Calculated properties

MnUBa₂S₆ [No. 225], +1% [110] uniaxial strain; SevenNet-0 (machine-learned potential); volume 25.1 Å3/atom
Ru₃WZr₂Si₃ [No. 38], (001)-plane biaxial strain: -1.5%; MACE-MPA-0 (machine-learned potential); volume 15.0 Å3/atom
MnSn2O2Cl2 [C2/m], spins parallel; LDA; largest on-site spin moment 4.174 μ_B
Rb2InH5 [P4/mmm]; PBEsol (remark: without LO-TO splitting); maximum zone-center phonon frequency (no LO-TO splitting) 1329 1/cm
CoRu₆Si₇ [No. 123]; AM05 (remark: doubtful: it includes the strain energy of another functional's geometry); E_f -0.74 eV per atom
NbK₃O₄ [No. 121]; PBEsol; static k value 5.5
ZnBeGe₂N₄ [No. 40]; PET-OMAD-S (machine-learned potential); bulk modulus B0 181 GPa
WNbTaHfSi₂ [No. 8]; PBEsol+DMFT; largest long-lived d-shell local moment in the paramagnetic state 0.036 μ_B; maximum equal-time d-shell moment 1.724 μ_B; quasiparticle mass enhancement 1.027